First-principles data

formula; system; theory; remark; result
decomposition of surface-bound Al(C2H5)2Br to surface-bound Al(C2H5)Br and C2H5 on aluminum-terminated Al3Ta(110); -; RPBE//rev-vdW-DF2; this method puts whole depositions too far uphill; reaction energy with each species adsorbed separately 0.00 eV
Ge(100)-(2×1), with one Cl on each dimer atom; "etch step (*Ge)GeCl3 + Cl2(g) → *GeCl + GeCl4(g) (Cl2 breaking the last Ge-Ge back bond; once the site has reacted with 2 Cl2), 1.28 nm² cell"; ωB97M-V//r²SCAN+rVV10; "not checked against measurements; includes the strain of a crowded layer"; energy of the separated products relative to the separated reactants -3.00 eV